| compound | system | theory | remark | Bader charge of the attacked P [e] | Bader charge of the leaving O [e] | Bader charge of the molecule's Br [e] | Bader charge of the transferred H [e] |
|---|---|---|---|---|---|---|---|
| phosphosilicate glass (PSG) with P:Si = 1:8 (Si$_{32}$P$_4$O$_{74}$ model) | reaction P-O + HBr → P-Br + H-O of one molecule with one P-O bond, product structure for a typical bond of length 1.54 Å, where the P under attack has 4 O neighbors and the departing O has 1 P and 1 Si, at 157° to the bond | r2SCAN+rVV10 | the glass is a bond-switching model | 3.34 | -1.45 | -0.35 | 0.64 |